DFT results

compound; space group; system; method; binding energy of a single interstitial B atom [eV]; volume occupied by a single inserted B atom [Å³]; net cell magnetic moment change ΔM for one added B atom [Bohr magnetons]
intermetallic CaPd3; Pm-3m, No. 221; boron interstitial; BEEF-vdW; 1.83; 5.2; 0.00